First-principles data

At the r2SCAN+U level, Mn9Cu6O20 (Cm, #8) shows a crystallographic density Dx of 5.40 g/cm³ and a decomposition energy (negative if stable) of 25 meV atom⁻¹.
At the r2SCAN+rVV10 level, AgMg2GaS4 (I-42m) shows a crystallographic density Dx of 3.36 g/cm³, a decomposition energy (negative if stable) of 27 meV atom⁻¹ and a cohesive energy Ec of 3.90 eV per atom.
At the r2SCAN meta-GGA level, GaInCu2S4 (I-42m, #121) shows a crystallographic density Dx of 4.60 g/cm³, a decomposition energy (negative if stable) of 3 meV atom⁻¹ and a cohesive energy Ec of 3.78 eV per atom.
At the r2SCAN meta-GGA level, Pb3Sr7N2 (I4/mmm, #139) shows a crystallographic density Dx of 5.55 g/cm³, a decomposition energy (negative if stable) of 99 meV atom⁻¹, a cohesive energy Ec of 3.24 eV per atom and a DOS at EF of 0.44 per eV per atom.
According to r2SCAN+rVV10, Hf4CuSi4 (C2/m) has a crystallographic density Dx of 10.14 g/cm³, a decomposition energy (negative if stable) of -9 meV atom⁻¹, a cohesive energy Ec of 6.39 eV per atom and a DOS at EF of 0.32 per eV per atom.
According to r2SCAN+U, V12ZnSr3O32 (Cm, #8) has a crystallographic density Dx of 3.69 g/cm³ and a decomposition energy (negative if stable) of 28 meV atom⁻¹.
As measured, Al3Ho (Pm-3m) has a density of 5.324 g/cm³ (cubic, X-ray density). According to r2SCAN meta-GGA, L12 Al3Ho has a crystallographic density Dx of 5.44 g/cm³, a decomposition energy (negative if stable) of 7 meV atom⁻¹ and a DOS at EF of 0.27 per eV per atom.
Experimentally, PtO (P42/mmc) has a density of 14.1 g/cm³ (tetragonal, 298 K). According to DFT (PBEsol), platinous oxide (PtO) (P42/mmc, #131) has a crystallographic density Dx of 13.83 g/cm³, a decomposition energy (negative if stable) of 174 meV atom⁻¹ and a DOS at EF of 0.22 per eV per atom.
At the r2SCAN meta-GGA level, LiRhBi2 (P-3m1) shows a crystallographic density Dx of 9.67 g/cm³, a decomposition energy (negative if stable) of 42 meV atom⁻¹, a cohesive energy Ec of 3.21 eV per atom and a DOS at EF of 0.51 per eV per atom.
At the r2SCAN meta-GGA level, Ti11O14 (C2/m) shows a crystallographic density Dx of 4.98 g/cm³, a decomposition energy (negative if stable) of 62 meV atom⁻¹, a cohesive energy Ec of 6.61 eV per atom and a DOS at EF of 0.34 per eV per atom.
According to r2SCAN meta-GGA, IrMoSi (Pnma, #62) has a crystallographic density Dx of 12.35 g/cm³, a decomposition energy (negative if stable) of -35 meV atom⁻¹, a cohesive energy Ec of 6.37 eV per atom and a DOS at EF of 0.27 per eV per atom.
According to r2SCAN+rVV10, Os2Th5 (C2/c, #15) has a crystallographic density Dx of 13.10 g/cm³, a decomposition energy (negative if stable) of 56 meV atom⁻¹, a cohesive energy Ec of 7.24 eV per atom and a DOS at EF of 1.02 per eV per atom.
According to r2SCAN meta-GGA, SnCuGd (P63mc, #186) has a crystallographic density Dx of 8.55 g/cm³, a decomposition energy (negative if stable) of 5 meV atom⁻¹, a cohesive energy Ec of 4.34 eV per atom and a DOS at EF of 0.11 per eV per atom.
At the r2SCAN meta-GGA level, SnGd2 (P63/mmc, #194) shows a crystallographic density Dx of 8.47 g/cm³, a decomposition energy (negative if stable) of 1 meV atom⁻¹, a cohesive energy Ec of 4.52 eV per atom and a DOS at EF of 0.17 per eV per atom.
According to r2SCAN meta-GGA, Zr2GeTe (P63/mmc, #194) (spin-paired calculation) has a crystallographic density Dx of 7.00 g/cm³, a cohesive energy Ec of 5.29 eV per atom and a DOS at EF of 0.206 per eV per atom.
As measured, BiVO4 (I41/amd) has a density of 6.25 g/cm³ (dreyerite, X-ray). At the r2SCAN+rVV10 level, tetragonal zircon BiVO4 (I41/amd) shows a crystallographic density Dx of 6.31 g/cm³, a decomposition energy (negative if stable) of 18 meV atom⁻¹ and a cohesive energy Ec of 5.28 eV per atom.
According to HSEsol, In15CdPbAg15Se16S16 (C2, #5) (spin-paired calculation) has a crystallographic density Dx of 5.49 g/cm³.
At the r2SCAN meta-GGA level, calcium tantalum oxynitride (CaTaO2N) (Pmc21, #26) shows a crystallographic density Dx of 7.23 g/cm³, a decomposition energy (negative if stable) of 1 meV atom⁻¹ and a cohesive energy Ec of 6.77 eV per atom.
At the r2SCAN meta-GGA level, Ta2HfN4 (Cmcm, #63) shows a crystallographic density Dx of 12.77 g/cm³, a decomposition energy (negative if stable) of 56 meV atom⁻¹, a cohesive energy Ec of 7.35 eV per atom and a DOS at EF of 0.35 per eV per atom.
According to r2SCAN meta-GGA, BeZnGe2N4 (I-4, #82) has a crystallographic density Dx of 5.56 g/cm³, a decomposition energy (negative if stable) of 37 meV atom⁻¹ and a cohesive energy Ec of 4.51 eV per atom.
According to r2SCANh, YAg4Ga3S8O32 (C2/m, #12) has a crystallographic density Dx of 4.03 g/cm³ and a decomposition energy (negative if stable) of 20 meV atom⁻¹.
At the r2SCAN meta-GGA level, Zn2Pd30Th8O (P4/mmm, #123) (spin-paired calculation) shows a crystallographic density Dx of 12.04 g/cm³, a cohesive energy Ec of 5.09 eV per atom and a DOS at EF of 0.212 per eV per atom.
At the r2SCAN meta-GGA level, NdLi3Se3 (R-3, #148) shows a crystallographic density Dx of 4.08 g/cm³ and a decomposition energy (negative if stable) of 14 meV atom⁻¹.
According to r2SCAN+rVV10, HfLi2Se3 (C2/m, #12) has a crystallographic density Dx of 5.89 g/cm³, a decomposition energy (negative if stable) of -44 meV atom⁻¹ and a cohesive energy Ec of 4.53 eV per atom.